Calculated properties

crystal & symmetry & case & method & remark & result \\
\hline
amorphous SiO$_2$ surface with an OH density of 4.1 nm⁻² & - & reaction O-H* + Ru(EtCp)2 → O-Ru(EtCp)* + EtCpH (Ru(EtCp)2 = bis(ethylcyclopentadienyl)ruthenium) at a full inhibitor layer of 1,3-dimethylimidazol-2-ylidene (bound by IMe + H* → C5H9N2*; 0.7 per nm²), at a gas pressure of 10 Pa, in a 1.45 nm² simulation cell & transition-state theory on ωB97M-V//r2SCAN+rVV10 & not checked against measurements; one patch of a glass that a learned potential made; the product can fall back, so it assumes a further step that takes 1 s; the slab has a lower form; with estimated vibrations & log10(r$_{net}$ / s⁻¹) per site at 150 °C, competing reactions neglected -21.2; log10(r$_{net}$ / s⁻¹) per site at 250 °C, competing reactions neglected -17.9; log10(r$_{net}$ / s⁻¹) per site at 350 °C, competing reactions neglected -14.9 \\
elementary step CNH* → CN* + H* at the Al/Ni-terminated (110) surface of NiAl & - & - & harmonic transition-state theory on r2SCAN+rVV10//rev-vdW-DF2 & the same calculation in rev-vdW-DF2 missed its lab check on barriers & log10(k$_f$/s⁻¹) at 200 °C 4.8; log10(k$_f$/s⁻¹) at 300 °C 6.3; log10(k$_f$/s⁻¹) at 400 °C 7.3; log10 of the reverse rate constant in s⁻¹ at 300 °C, per site at unit coverages 2.8 \\
Ir & Fm-3m & open step along [11-2] on the (111) surface, unreconstructed, one layer high, from the vicinal (465) surface with terraces 13.6 Å wide & LDA on rescaled PBEsol geometries & such dipoles came out smaller than the few measured ones & step-edge dipole p$_{step}$ per unit cell along the step (positive if the work function drops) 0.361 D \\
aluminum substituted for indium near the interface of amorphous Al$_2$O$_3$ with the (001) face of bixbyite In$_2$O$_3$ & - & 1.1 Å inside the bixbyite In$_2$O$_3$ layer, measured from interface 1 & TASK & one site in one model; shallow levels aren't counted & lowest-energy charge state when the Fermi level lies at the valence band edge of bixbyite In$_2$O$_3$ 1 e; energetically favoured charge state with the Fermi level at the CB edge of bixbyite-phase In$_2$O$_3$ 0.00 e \\
wurtzite-structure GaN containing 8.33 at.% strontium and 8.33 at.% zirconium relative to total cations & - & σ = 0, Ga$_{40}$Sr$_4$Zr$_4$N$_{48}$ SQS (one configuration), lowest path found for P reversal of 48 f.u., no constraint on the path & r2SCAN meta-GGA & not checked against measurements & energy barrier for polarization reversal 88.3 meV per formula unit \\
the reactant complex of the gas-phase ligand exchange ScCl3 + Si2H6 → ScHCl2 + SiH3SiH2Cl & - & singlet & ωB97X-D3(BJ) & - & S − S(separated reactants) at 298 K and 1 bar -139.7 J/(mol K); Sc–Si bond length (additional bond between the reactants) 3.16 Å; Sc–Si Mayer BO (additional inter-reactant bond) 0.20; net Hirshfeld charge on the first reactant moiety -0.17 e \\
pseudomorphic Re/W(100) & - & - & rev-vdW-DF2 & the same calculation in r2SCAN+rVV10 missed its lab check on wetting & differential formation energy per atom of monolayer 1, unstrained bulk metal reference (wetting if negative) -0.34 eV; formation energy per atom of monolayer 2 relative to the unstrained bulk metal 0.33 eV; formation energy per atom of monolayer 3 relative to the unstrained bulk metal 0.19 eV; first-monolayer wetting energy per unit area relative to the bulk metal (negative = wetting) -0.54 J m-2; −E$_{ads}$ per atom for the first monolayer, relative to free atoms (positive = bound) 8.42 eV; first-monolayer subsurface energy relative to the surface overlayer, per atom (negative if burial is favoured) 0.34 eV \\
amorphous InGaZnO4 of low density (5.24 g/cm³) & - & O atom (bonded to 1 In, 1 Ga and 1 Zn; 2.85 Å from the defect) at an O vacancy holding two H (charge +2; as one H on metal and a hydroxyl; the missing O was bonded to 2 Ga and 1 Zn; nearest metals Ga at 1.7 Å, Ga at 1.9 Å, In at 4.0 Å, Ga at 4.0 Å and Zn at 4.2 Å) & HSE06 on r2SCAN geometries & such values missed their lab check; a learned potential made the glass & ¹⁷O quadrupolar coupling constant C_Q 5.49 MHz \\
gaseous Ti(OEt)2⁻ & - & doublet, anion of: diethoxotitanium & ωB97X-D3(BJ) & - & Hirshfeld partial charge on titanium -0.18 e; Hirshfeld charge on each ethoxo ligand -0.41 e; net Hirshfeld spin population at the Ti site 1.03; Hirshfeld spin population on each ethoxo ligand -0.01 \\
cassiterite (SnO$_2$) & - & calcium atom occupying a tin lattice site, defects of charge -2 at 1×10²⁰ cm⁻³, no scattering by free electrons or holes, mean over crystal directions & PBEsol (partly with r2SCAN force constants) + T-matrix and Boltzmann transport & the same calculation in r2SCAN missed its lab check on dopants that give free carriers; the defect's scattering is probably a little low & k$_L$ (T = 200 K) 46.8 W m-1 K-1; k$_L$ (T = 400 K) 23.0 W m-1 K-1; k$_L$ (T = 600 K) 15.2 W m-1 K-1 \\
isolated Ru adatom on Cu(110) under 3% biaxial tensile strain & - & - & RPBE & the same calculation in r2SCAN+rVV10 missed its lab check on metal adatoms; the adatom is metastable, as it's lower once it enters or rearranges the surface & atomic adsorption energy with respect to the isolated atom (negative means binding) -3.703 eV \\
L21 ScAu$_2$In & - & geometry optimized at the r²SCAN level & LAK + Boltzmann transport with a constant mean free path & not checked against measurements & three-axis average of the transverse orbital MR at a field-mean free path product of 100 T nm 1.5 %; three-axis average of the transverse orbital MR at a field-mean free path product of 1000 T nm 43 %; longitudinal orbital magnetoresistance Δρ/ρ at Bℓ = 100 T nm, averaged over three axes 1.1 %; longitudinal orbital magnetoresistance Δρ/ρ at Bℓ = 1000 T nm, averaged over three axes 15 % \\
H-precovered Si$_{0.75}$Ge$_{0.25}$(001)-(2×1), reaction site excepted, under −1.0% epitaxial strain to match Si & - & reaction Cl* + H* → HCl(g) (recombinative desorption) at neighbouring atoms of two dimers in one row (Si-Cl and Si-H), periodic surface cell, 2.36 nm² & HSE06-D3(BJ)//r2SCAN+rVV10 & not checked against measurements; one random arrangement of the alloy & ΔE to the non-interacting products (reaction energy) 3.20 eV \\
zincblende AlAs & - & lanthanum atom occupying an aluminum lattice site, neutral charge state, defect density 1×10²⁰ cm⁻³ & PBEsol (partly with r2SCAN force constants) + T-matrix and Boltzmann transport & the same calculation in r2SCAN missed its lab check; from a small supercell, whose images affect the defect strongly & lattice thermal conductivity κ$_L$ at room temperature for a boundary mean free path of 20 nm 5.88 W m-1 K-1; lattice thermal conductivity κ$_L$ at room temperature for a boundary mean free path of 100 nm 11.1 W m-1 K-1; lattice thermal conductivity κ$_L$ at room temperature for a boundary mean free path of 1000 nm 16.3 W m-1 K-1 \\
NiSi & Pnma & free-standing 3 nm thick (010) film, 18 atomic layers, 300 K, current along [100] & r2SCAN meta-GGA & not checked against measurements & ballistic conductance per unit width 22.4 G₀/nm; ballistic conductance per unit cross-sectional area 0.577 ×10¹⁵ S/m²; Sharvin conductance per unit area relative to the bulk value 0.892; relative conductivity σ/σ$_{bulk}$ (constant-τ approximation, same τ for both) 0.719 \\
TiN(111) with a complete O monolayer at the would-be N positions and 1/3 ML of H bound to O & - & surface Ti atom (bonded to 3 O, and to O and C of the adsorbate; 0.7 Å above the adsorbate-free surface's top heavy atom) beside intact adsorbed benzaldehyde, θ = 1.08 nm⁻² & r2SCAN+rVV10 & an idealized termination; a bond of the surface opens & Ti-O bond length (min) 1.85 Å; longest Ti-O bond distance 2.08 Å; surface–adsorbate Ti–O bond length 1.87 Å; surface–adsorbate Ti–C bond length 2.06 Å \\
hydrolysis of the Si–F bond in Si(SiH$_3$)$_3$–F (a cluster model of halogen-etched silicon) in aqueous solution & - & associative pathway in pure water, 3 extra explicit H2O & DLPNO-CCSD(T)/CBS//B3LYP-D4 plus ωB97M-V/SMD solvation & this method missed its lab check & Gibbs free energy barrier at 25 °C (largest rise from the reactants or any preceding minimum) 96.7 kJ mol⁻¹; log10 of the per-bond transition state theory rate in s⁻¹ at 25 °C in pure H2O -4.1 \\
the gas-phase reaction Ru(cyclo[CHCHCHCHN])(EtCp) + Si(OH)(OSiH3)3 → Ru(EtCp)(OH) + Si(OSiH3)3(cyclo[NCHCHCHCH]) & - & second reactant: a molecular model of a lone silanol; surface modeled: silica & transition-state theory with Eckart tunneling on ωB97M-V//ωB97X-D3(BJ) & not checked against measurements; in ωB97M-V at 300 °C it's limited by the products' separation, so only an upper bound & log₁₀ of the rate coefficient in cm³ molecule⁻¹ s⁻¹ at 100 °C in the high-pressure limit -39.7; log₁₀ of the rate coefficient in cm³ molecule⁻¹ s⁻¹ at 200 °C in the high-pressure limit -33.2; log₁₀ of the rate coefficient in cm³ molecule⁻¹ s⁻¹ at 300 °C in the high-pressure limit -28.9; log₁₀ of the rate coefficient in cm³ molecule⁻¹ s⁻¹ at 400 °C in the high-pressure limit -26.0 \\
sapphire (Al$_2$O$_3$) & - & carbon–nitrogen complex (C$_{O}$–N$_{O}$), defect charge +2, electron spin 1/2, point symmetry ~C1 & r2SCAN on HSE06 geometries & - & total spin population on the Al atoms 0.14 electrons; total spin population on the C atoms 0.55 electrons; total spin population on the N atoms 0.13 electrons; total spin population on the O atoms 0.18 electrons \\
monoclinic HfO2 & P21/c & W on Hf's site next to a vacancy of O, in its lowest form at each charge & DD-r2SCAN & not checked against measurements & trace of the relaxation volume tensor for q = -1, E$_F$ at the VBM 1.4 Å^3; V$_{rel}$ (q = -1, E$_F$ = CBM) 0.1 Å^3 \\
gas-phase ion-pair dissociation e⁻ + CuClBr → CuCl⁺ + Br⁻ + e⁻ & - & - & B2GP-PLYP-D3(BJ)//ωB97X-D3(BJ) & not checked against measurements & thermodynamic energy threshold E$_{thr}$ at 0 K 8.24 eV \\
perovskite SrTiO$_3$:Zr (1 Zr_Ti per 4 f.u.) & - & P1 film in (110) orientation, strained -2% along both in-plane directions, a ≤ b in the pseudocubic basis & PBEsol on r2SCAN+rVV10 geometries & this method missed its lab check; for one orientation of the dopants & optical dielectric constant ε$_{opt}$ (E ∥ a) 5.62; optical dielectric constant along the b axis 5.63; ε$_∞$ (E ∥ c) 5.75 \\
Ge (Fd-3m) with As on 0.781% of the Ge sites (3.4×10²⁰ cm⁻³) & - & periodic array of neutral dopants, at the undoped r2SCAN lattice, no spin-orbit coupling, conduction band edge taken at L & HSE06 on r2SCAN geometries & this method missed its lab check; the sampled k-points may miss some valleys & electron Drude effective mass 0.143 m₀; bare plasma energy 1.81 eV \\
N_O in amorphous In-Ga oxide (In:Ga = 3:1) & - & at the oxygen site bound to gallium at 1.81 and 1.99 Å and to indium at 2.10 Å before defect formation & HSE06 hybrid DFT & a learned potential made the glass; not checked against measurements, and a related check on crystals missed; a single hole may be bound too weakly; one site in one model; includes a lasting rearrangement of the glass & acceptor level (0/-1) below E$_c$ 0.74 eV; acceptor level (0/-1) above E$_v$ 1.54 eV \\
fluorite-type AuGa$_2$ & - & - & r2SCAN + Boltzmann transport with electron-phonon scattering & this method missed its lab check & resistivity due to electron-phonon scattering at 295 K 10.2 μΩ cm; electron mean free path λ at 295 K, from the ρλ product and the phonon-limited resistivity 10.3 nm \\
wurtzite-structure GaN containing 8.33 at.% magnesium and 4.17 at.% niobium relative to total cations & - & zero pressure, one Ga$_{42}$Mg$_4$Nb$_2$N$_{48}$ SQS & r2SCAN+rVV10 & - & density ρ 5.824 g cm⁻³; effective polar phonon frequency for E ⊥ c 544 cm^-1; effective polar phonon frequency parallel to c 516 cm^-1 \\
cubic TiC & - & scandium atom occupying a titanium lattice site & r2SCAN meta-GGA & not checked against measurements & one third of the trace of the isotropic elastic dipole tensor, Tr(P)/3 (positive if the defect expands the lattice) 7.0 eV \\
PtAl2 & Fm-3m & (111) surface, fluorite-type structure, 17.0 Å slab, relaxed in the 1×1 cell, cut between atomic planes 1.70 Å apart, with Al outermost on both sides, for the Al atom 1.43 Å below the outermost atom & r2SCAN meta-GGA & - & atomic displacement along the outward surface normal from the bulk-truncated position 0.01 Å; displacement parallel to the surface from the ideal bulk site 0.00 Å; net Bader charge 1.96 e; d$_{min}$(Al-Pt) 2.54 Å \\
H atom loss from gas-phase ZnH(SH)⁻ to give Zn(SH)⁻ & - & - & ωB97M-V//ωB97X-D3(BJ) & not checked against measurements & fragmentation energy at 0 K 1.73 eV \\
a parallel bilayer of BN in Ab Bc stacking & - & at +1% biaxial strain, sites lettered from the bottom, anions in capitals & rev-vdW-DF2 & not checked against measurements & VBM energy with the top-side vacuum level set to zero -5.934 eV; conduction band minimum relative to the top vacuum level -1.541 eV \\
gaseous sulfur tetrafluoride (SF4) & - & F atom (bonded to S; F-S 1.66 Å; one of 2 alike), isolated molecule & r2SCAN on r2SCAN+rVV10 geometries & - & initial-state Bader charge of F (no core hole) -0.65 e; Q$_{Bader}$ of F (final state, incl. core-hole charge) 0.06 e \\
Mo(NH$_3$)F* rearrangement to Mo(NH$_2$)(HF)* over Mo/N-terminated β-Mo$_2$N(001) & - & - & optB88-vdW//rev-vdW-DF2 & this method puts whole depositions too far uphill & reaction energy relative to isolated adsorbed species, without coadsorbate interactions 0.99 eV \\